{"compound": "Zn8AuMg3", "space_group": "R3m", "method": "PET-OMAD-S (machine-learned potential)", "modulus of rigidity (Hill average) [GPa]": 39.21, "Young's modulus E in the Hill approximation [GPa]": 101.4, "C11 [GPa]": 137.4, "C12 [GPa]": 56.09, "C13 [GPa]": 50.98, "C33 [GPa]": 142.7}
{"compound": "Al3CuTi2", "space_group": "P3m1", "method": "EAM (force field)", "modulus of rigidity (Hill average) [GPa]": 26.11, "Young's modulus E in the Hill approximation [GPa]": 70.39, "C11 [GPa]": 126.9, "C12 [GPa]": 70.64, "C13 [GPa]": 44.55, "C33 [GPa]": 124.3}